Calculated properties

When ordered GaP₀.₆As₀.₄ (No. 8) is calculated with DFT-PBEsol, the hole effective mass mh* harmonically averaged over directions is 0.172 m_e, the isotropic shear modulus μ (Hill approximation) is 48.99 GPa, the Young's modulus (Voigt–Reuss–Hill average) is 121.6 GPa, the ν_VRH is 0.241 and the theoretical Vickers hardness (Hv, empirical model) is 7.397 GPa.
When Br₆K₂S (No. 225) is calculated with MS0, the hole effective mass mh* harmonically averaged over directions is 1.915 m_e.
We ran rSCAN on Al2PAs (I-42d) and found that its hole effective mass mh* harmonically averaged over directions is 0.315 m_e.
We ran DFT-r2SCAN on Sr2ZnP2 (Ibam) and found that its hole effective mass mh* harmonically averaged over directions is 0.460 m_e.
We ran DFT-PBEsol on RbCl2F (P4/mmm) (remark: doubtful) and found that its hole effective mass mh* harmonically averaged over directions is 2.269 m_e.
We ran LAK on Al₃As₃In₃P₂Sb (No. 25) and found that its hole effective mass mh* harmonically averaged over directions is 0.316 m_e.
When MgPb₃S₄ (No. 166) is calculated with DFT (LDA), the hole effective mass mh* harmonically averaged over directions is 0.187 m_e.
We ran rVV10 on PS₂SeZn (No. 12) and found that its hole effective mass mh* harmonically averaged over directions is 0.655 m_e, its isotropic shear modulus μ (Hill approximation) is 14.33 GPa, its Young's modulus (Voigt–Reuss–Hill average) is 37.44 GPa and its ν_VRH is 0.306.
We ran revTPSS on BeHg₆MgS₈ (No. 216) and found that its hole effective mass mh* harmonically averaged over directions is 0.239 m_e.
We ran DFT-r2SCAN on O₆Pb₂RuTi (No. 6) (remark: doubtful: the gap is so narrow that the bands may be inverted) and found that its hole effective mass mh* harmonically averaged over directions is 1.616 m_e.
When AsO₈VY₂ (No. 119) is calculated with mBEEF, the hole effective mass mh* harmonically averaged over directions is 4.130 m_e.
We ran r2SCAN+D3(BJ) on a nanosheet of AgC₄N₃ (silver tricyanomethanide) (No. 46) (1 layer thick) and found that its hole effective mass mh* harmonically averaged over directions is 1.160 m_e.